Formula; Space group; Method; Inverse range of the screening [Å⁻¹]
Bi15O24Y; Pm; a fit to the RPA's screening (on r2SCAN's bands); 1.27
double perovskite LaMgNaO6W; C2/m; a fit to the RPA's screening (on r2SCAN's bands); 1.40
ilmenite-type magnesium metastannate; -; a fit to the RPA's screening (on r2SCAN's bands); 1.44
As2CuGa3Te2; P-4m2; a fit to the RPA's screening (on r2SCAN's bands); 1.18
BiCaClO2; P2_1/m; a fit to the RPA's screening (on r2SCAN's bands); 1.28
As7Ge4InRb2; Cm; a fit to the RPA's screening (on r2SCAN's bands); 1.16
H7Na5O18Se4; P-1; a fit to the RPA's screening (on r2SCAN's bands); 1.35
AsLiN2; Pna2_1; a fit to the RPA's screening (on r2SCAN's bands); 1.36
YS2 (yttrium disulfide); C2/m; a fit to the RPA's screening (on r2SCAN's bands); 1.29
NaS2Ta; P6_3/mmc; a fit to the RPA's screening (on r2SCAN's bands); 1.30
Ag3AsSe3; R3c; a fit to the RPA's screening (on r2SCAN's bands); 1.26
MgO5Zn4; Cmc2_1; a fit to the RPA's screening (on r2SCAN's bands); 1.37
Cd4BeTe5; I-4; a fit to the RPA's screening (on r2SCAN's bands); 1.15
Pb3S4Sr; P4/mmm; a fit to the RPA's screening (on r2SCAN's bands); 1.20
Cu2BeSnS4; I-42m; a fit to the RPA's screening (on r2SCAN's bands); 1.28
Sm3NS3; Pnma; a fit to the RPA's screening (on r2SCAN's bands); 1.27
AlGa3N4; Cm; a fit to the RPA's screening (on r2SCAN's bands); 1.42
Cs6MgTe4; P6_3mc; a fit to the RPA's screening (on r2SCAN's bands); 1.07
HgMg3Te4; I-42m; a fit to the RPA's screening (on r2SCAN's bands); 1.10
Ba6La2Ga4O15; Cc; a fit to the RPA's screening (on r2SCAN's bands); 1.37
SrZrO3 (strontium zirconium trioxide); Cmcm; a fit to the RPA's screening (on r2SCAN's bands); 1.41
AlCuHg2Se4; I-4; a fit to the RPA's screening (on r2SCAN's bands); 1.18
Mg3Nb6O11; P-3m1; a fit to the RPA's screening (on r2SCAN's bands); 1.41
InS6Sm3; Pnnm; a fit to the RPA's screening (on r2SCAN's bands); 1.29